Calculated properties

Calculations on TaMo4 (I4/mmm) with PBEsol yield a ρλ figure of merit for c-axis transport of 9.388 10⁻¹⁶ Ω m².
With r²SCAN, we obtain for Ti2V2GeSi (P4mm) a ρλ figure of merit for c-axis transport of 19.34 10⁻¹⁶ Ω m².
Calculations on SrIr2As2 (I4/mmm) (lattice parameters set to SrNi2As2 values) with PBEsol yield a ρλ figure of merit for c-axis transport of 12.83 10⁻¹⁶ Ω m².
Calculations on LaTi3 (P-6m2) with PBEsol yield a ρλ figure of merit for c-axis transport of 22.21 10⁻¹⁶ Ω m².